Task: estimate the DFT-r2SCAN result for the rutile niobium(IV) oxide(1 0 0) surface in P4_2/mnm (top layer O, then Nb).
Answer: work function 4.93 eV

Q: What does DFT-r2SCAN give for the Cu3Au-type ScIr3(1 1 0) surface (top layer 2 Ir, then ScIr)?
A: The work function is 4.77 eV.

Q: What does DFT-r2SCAN give for the Ba6Ag2N(0 1 0) surface in P2_1/c (top layer Ba, then Ag)?
A: The work function is 2.34 eV.

Q: What does DFT-r2SCAN give for the MnPd3Pt2(0 0 1) surface in Cmmm (top layer PdPt2, then MnPd2)?
A: The work function is 5.36 eV.

Q: What does DFT-r2SCAN give for the hcp elemental silver(0001) surface (top layer Ag, then Ag)?
A: The work function is 4.37 eV.
In experiments on Ag (phase not stated), the work function is 4.26 eV (relatively uncertain value, photoemission).

Task: estimate the DFT-r2SCAN result for the SrRh2(1 1 0) surface in Fd-3m (top layer a half-occupied layer of Rh, then SrRh).
Answer: work function 3.36 eV

Task: estimate the DFT-r2SCAN result for the La2CP(0 1 0) surface in P1 (top layer P, then 2 La and CP).
Answer: work function 2.82 eV

Task: estimate the DFT-r2SCAN result for the (311) surface of AlCr4Se8 in F-43m (ending in Se (out of 3 Se) over Se, Al and 2 Cr).
Answer: work function 5.74 eV